DFT results

| compound | system | theory | remark | result |
|---|---|---|---|---|
| Si dangling bond (three O back bonds) near the SiO2/Si(001) interface (model 2) | 2.6 Å into the amorphous SiO2 from interface 1, total charge 0, reaction: Si-H + HF → Si-F + H2 | HISS + transition-state theory with a kT/h prefactor | one path at one site in one model; not checked against measurements | log10 of the zero-point-corrected forward rate per second (at 125 °C) -7.1; log10 of the zero-point-corrected forward rate per second (at 400 °C) 1.3; log10 of the zero-point-corrected reverse rate per second (at 125 °C) -24.5; log10 of the zero-point-corrected reverse rate per second (at 400 °C) -9.0 |
| an O vacancy near the interface of Al2O3 on Al0.25Ga0.75N(0001) | 1.1 Å into the amorphous Al2O3 from interface 2, the N face, (000-1), of Al0.25Ga0.75N against Al2O3, total charge +1, reaction: H in the O vacancy → the vacancy + H on a nearby anion | HISS + transition-state theory with a kT/h prefactor | one path at one site in one model; not checked against measurements | log10 of the zero-point-corrected forward rate per second (at 125 °C) -16.6; log10 of the zero-point-corrected forward rate per second (at 400 °C) -4.3 |
| near-interfacial V_O in an amorphous Al2O3/InGa3Zn2O8 bilayer, both layers amorphous | 4.9 Å into the amorphous InGa3Zn2O8 from interface 1, total charge 0, reaction: the O vacancy + H2 → 2 H on its cations | r2SCAN + transition-state theory with a kT/h prefactor | one path at one site in one model; not checked against measurements | log10 of the zero-point-corrected forward rate per second (at 125 °C) 4.0; log10 of the zero-point-corrected forward rate per second (at 400 °C) 7.9; log10 of the zero-point-corrected reverse rate per second (at 125 °C) 0.7; log10 of the zero-point-corrected reverse rate per second (at 400 °C) 5.9 |
| near-interfacial V_O in an amorphous Al2O3/InGaZn4O7 bilayer, both layers amorphous | 0.2 Å into the amorphous InGaZn4O7 from interface 2, total charge 0, reaction: the O vacancy + H2 → 2 H on its cations | r2SCAN+rVV10 + transition-state theory with a kT/h prefactor | one path at one site in one model; not checked against measurements | log10 of the zero-point-corrected forward rate per second (at 125 °C) 3.2; log10 of the zero-point-corrected forward rate per second (at 400 °C) 7.4; log10 of the zero-point-corrected reverse rate per second (at 125 °C) 0.3; log10 of the zero-point-corrected reverse rate per second (at 400 °C) 5.7 |